First-principles data

ωB97X-D3(BJ) run on IrCl₃ + SiH(CH₃)₃ → IrHCl₂ + SiCl(CH₃)₃ (gas-phase ligand exchange) finished: Ir–Cl bond distance (reacting bond, first reactant) = 2.18 angstrom, BO_Mayer(Ir–Cl) of the reacting bond in reactant 1 = 1.14, net charge on the Ir atom in reactant 1 by Hirshfeld partitioning = 0.28 e, internuclear distance of the reacting Si–H bond in the second reactant = 1.49 angstrom, Mayer's bond order for the reacting silicon-hydrogen bond in the second-listed reactant = 0.94, Hirshfeld charge of the silicon atom in the second reactant = 0.36 e
ωB97X-D3(BJ) run on IrCl(CO)₃ + SiH₂Cl₂ → IrH(CO)₃ + SiHCl₃ (gas-phase ligand exchange) finished: Ir–Cl bond distance (reacting bond, first reactant) = 2.33 angstrom, BO_Mayer(Ir–Cl) of the reacting bond in reactant 1 = 0.75, net charge on the Ir atom in reactant 1 by Hirshfeld partitioning = 0.00 e, internuclear distance of the reacting Si–H bond in the second reactant = 1.47 angstrom, Mayer's bond order for the reacting silicon-hydrogen bond in the second-listed reactant = 0.94, Hirshfeld charge of the silicon atom in the second reactant = 0.35 e